Computed values

Calculations on the Pb2ZrTiO6(110) [I4mm] [perovskite (100)]/ZnGa2Te4(100) [I-4] heterojunction with r2SCAN+rVV10 with HSE06 band edges yield a valence band offset ΔE_v (positive if lower in ZnGa2Te4) of -0.13 eV.
With r2SCAN+rVV10, we obtain for Y2Ti2O7(110) [Fd-3m] with a Pd(111) [Fm-3m] overlayer a d_min (film–substrate) of 2.05 Å and an interfacial dipole of 1.25 eV.
With r2SCAN+rVV10, we obtain for Ir(111) in contact with Ti2N(110) (remark: this method failed its lab check) an ideal work of separation (W_sep) of 4.55 J m-2 and an adhesion energy W_ad (capped at twice the metal's surface energy) of 4.55 J m-2.
With r2SCAN+rVV10, we obtain for MgTe2O5(110) [Pbcn] with a WSe2(0001) [P6_3/mmc] overlayer a separation work of 0.25 J m-2, a d_min (film–substrate) of 3.19 Å and an interfacial dipole of -0.10 eV.
With r2SCAN+rVV10, we obtain for P21/c Co2Al9(101) on P63/mmc PtSb(10-10) a separation work of 2.04 J m-2, a d_min (film–substrate) of 2.39 Å and a contact potential difference Φ(Co2Al9) − Φ(PtSb) of -0.43 eV.
With r2SCAN+rVV10, we obtain for WSe2(0001) [P6_3/mmc] with a MgBe2N2(0001) [P-3m1] overlayer a separation work of 0.40 J m-2, a d_min (film–substrate) of 3.12 Å and an interfacial dipole of 0.00 eV.
Calculations on the SiGe(110)/La interface with r2SCAN with HSE06 band edges yield an n-type Schottky barrier height of 0.75 eV and a p-type Schottky barrier height of 0.28 eV.
Calculations on Ag3Ni on amorphous HfO2 with r2SCAN with HSE06 band edges (remark: a learned potential made the glass; doubtful) yield a p-type Schottky barrier height of 3.727 eV.
Calculations on Ge(100) [Fd-3m] contacted by TaO2(110) [P4_2/mnm] with r2SCAN+rVV10 with HSE06 band edges (remark: this method failed a lab check: a barrier's change between two metals on one substrate) yield an n-type Schottky barrier height of 0.89 eV and a p-type Schottky barrier height of -0.22 eV.
Calculations on Rb2TeCl6(111) [Fm-3m] with a PdCoO2(0001) [R-3m] overlayer with r2SCAN+rVV10 (remark: this method failed a lab check: work of separation) yield a separation work of 1.42 J m-2.
Calculations on ZrSe3 on In2Se3-tet with r2SCAN+rVV10 with HSE06 band edges yield a conduction band offset ΔE_c (positive if lower in In2Se3-tet) of -0.565 eV.
With DFT-r2SCAN, we obtain for the AlP(001)/Tm interface a specific interfacial energy of -1.69 J m-2.